First-principles data

transition-state theory on rev-vdW-DF2//r2SCAN+rVV10 run on clean Cu(111), reaction Mo(MeCp)(CO)2(NO) → O* + C8H7MoNO2* (Mo(MeCp)(CO)2(NO) = dicarbonyl(methylcyclopentadienyl)(nitrosyl)molybdenum), 0.88 nm² cell, gas at 10 Pa (remark: this method missed its lab check on sticking probabilities; with estimated vibrations) finished: log10 of the net rate per site in s⁻¹, ignoring competing reactions (150 °C) = -3.2, log10 of the net rate per site in s⁻¹, ignoring competing reactions (250 °C) = -3.0, log10 of the net rate per site in s⁻¹, ignoring competing reactions (350 °C) = -2.9, log10 of the net rate per site in s⁻¹, ignoring competing reactions (450 °C) = -3.9
transition-state theory on rev-vdW-DF2//r2SCAN+rVV10 run on amorphous Si3N4 with 4.3 NH2 and 4.3 NH per nm², reaction N-H* + Ru(tmm)(CO)3 → N-Ru(CO)3(tmm·H)* (Ru(tmm)(CO)3 = tricarbonyl(trimethylenemethane)ruthenium) at a full inhibitor layer of dichlorodimethylsilane (bound by SiMe2Cl2 + H* → SiC2H6Cl* + HCl; 2.6 per nm²), less one molecule per cell,, 1.16 nm² cell, gas at 10 Pa (remark: not checked against measurements; from a constrained structure, not a true saddle; its edge-sharing tetrahedra may be unusually reactive; one patch of a glass that a learned potential made; the product can fall back, so it assumes a further step that takes 1 s; the slab has a lower form; the true top may be higher; with estimated vibrations) finished: log10 of the net rate per site in s⁻¹, ignoring competing reactions (150 °C) = -16.0, log10 of the net rate per site in s⁻¹, ignoring competing reactions (250 °C) = -15.6, log10 of the net rate per site in s⁻¹, ignoring competing reactions (350 °C) = -15.2
transition-state theory on rev-vdW-DF2//r2SCAN+rVV10 run on a-Al2O3 slab with 7.2 surface OH per nm², reaction Mo(CO)6 → Mo(CO)5* + CO at a full inhibitor layer of 2,2,6,6-tetramethyl-3,5-heptanedione (enol) (bound by Hthd + OH* → C11H19O2* + H2O; 1.8 per nm²), 1.11 nm² cell, gas at 10 Pa (remark: not checked against measurements; a structure isn't fully relaxed; from a constrained structure, not a true saddle; one patch of a glass that a learned potential made; the final products' energy is unknown; the slab has a lower form; with estimated vibrations) finished: log10 of the net rate per site in s⁻¹, ignoring competing reactions (150 °C) = -57.3, log10 of the net rate per site in s⁻¹, ignoring competing reactions (250 °C) = -46.4, log10 of the net rate per site in s⁻¹, ignoring competing reactions (350 °C) = -39.0
transition-state theory on r2SCAN+rVV10 run on a-SiO2 slab with 4.1 surface OH per nm², reaction [C5H13O2Si]* + Ru(chd)(CO)3 → [C5H13O2Si]Ru(chd)(CO)2* + CO (Ru(chd)(CO)3 = tricarbonyl(1,3-cyclohexadiene)ruthenium) at a full inhibitor layer of trimethoxy(propyl)silane (bound by Si(nPr)(OMe)3 + H* → SiC5H13O2* + CH4O; 2.8 per nm²), 1.45 nm² cell, gas at 10 Pa (remark: not checked against measurements; an unconfirmed saddle; one patch of a glass that a learned potential made; the slab has a lower form; with estimated vibrations) finished: log10 of the net rate per site in s⁻¹, ignoring competing reactions (150 °C) = -17.8, log10 of the net rate per site in s⁻¹, ignoring competing reactions (250 °C) = -14.5, log10 of the net rate per site in s⁻¹, ignoring competing reactions (350 °C) = -12.2
transition-state theory on r2SCAN+rVV10 run on amorphous MoO3, OH coverage 4.1 nm⁻² (native MoOx model), reaction O-H* + Ru(tmm)(CO)3 → O-Ru(CO)3(tmm·H)* (Ru(tmm)(CO)3 = tricarbonyl(trimethylenemethane)ruthenium) at a full inhibitor layer of 3-hexyne (bound by hexyne + H* → C6H11*; 2.7 per nm²), less one molecule per cell,, 1.46 nm² cell, gas at 10 Pa (remark: not checked against measurements; a surface atom is drawn up, over an unknown barrier; an unconfirmed saddle; one patch of a glass that a learned potential made; the product can fall back, so it assumes a further step that takes 1 s; with estimated vibrations) finished: log10 of the net rate per site in s⁻¹, ignoring competing reactions (150 °C) = -12.2, log10 of the net rate per site in s⁻¹, ignoring competing reactions (250 °C) = -11.3, log10 of the net rate per site in s⁻¹, ignoring competing reactions (350 °C) = -11.6
transition-state theory on optB88-vdW//r2SCAN+rVV10 run on clean W(110), reaction Ru(EtCp)2 → Ru(EtCp)* + EtCp* (Ru(EtCp)2 = bis(ethylcyclopentadienyl)ruthenium) at a full inhibitor layer of acetic acid (bound by AcOH → C2H3O2* + ½ H2; 7.4 per nm²), less one molecule per cell,, 1.48 nm² cell, gas at 10 Pa (remark: not checked against measurements; from a constrained structure, not a true saddle; the final products' energy is unknown; the inhibitors move aside, over an unknown barrier; with estimated vibrations) finished: log10 of the net rate per site in s⁻¹, ignoring competing reactions (150 °C) = -106.2, log10 of the net rate per site in s⁻¹, ignoring competing reactions (250 °C) = -86.2, log10 of the net rate per site in s⁻¹, ignoring competing reactions (350 °C) = -72.7
transition-state theory on HSE06-D3(BJ)//r2SCAN+rVV10 run on a-HfO2 slab with 6.7 surface OH per nm², reaction O-H* + WCl5 → O-WCl4* + HCl, 1.19 nm² cell, gas at 10 Pa (remark: r2SCAN+rVV10 missed its lab check on sticking probabilities; a higher saddle may lie on the way; includes a rearrangement of the surface; one patch of a glass that a learned potential made; other bonds change too; the saddle may be that of another motion; with estimated vibrations) finished: log10 of the net rate per site in s⁻¹, ignoring competing reactions (150 °C) = 2.4, log10 of the net rate per site in s⁻¹, ignoring competing reactions (250 °C) = 4.0, log10 of the net rate per site in s⁻¹, ignoring competing reactions (350 °C) = 4.0, log10 of the net rate per site in s⁻¹, ignoring competing reactions (450 °C) = 4.0
transition-state theory on rev-vdW-DF2//r2SCAN+rVV10 run on a-InGaZnO4 slab with 6.9 surface OH per nm², reaction O-H* + HfCl4 → O-HfCl3* + HCl at a full inhibitor layer of (dimethylamino)trimethylsilane (bound by SiMe3(NMe2) + H* → SiC3H9* + C2H7N; 3.4 per nm²), 1.16 nm² cell, gas at 10 Pa (remark: not checked against measurements; a product has no bond to the surface, and might desorb; a surface atom is drawn up, over an unknown barrier; from a constrained structure, not a true saddle; one patch of a glass that a learned potential made; the slab has a lower form; the true top may be higher; with estimated vibrations) finished: log10 of the net rate per site in s⁻¹, ignoring competing reactions (150 °C) = -18.6, log10 of the net rate per site in s⁻¹, ignoring competing reactions (250 °C) = -15.5, log10 of the net rate per site in s⁻¹, ignoring competing reactions (350 °C) = -13.3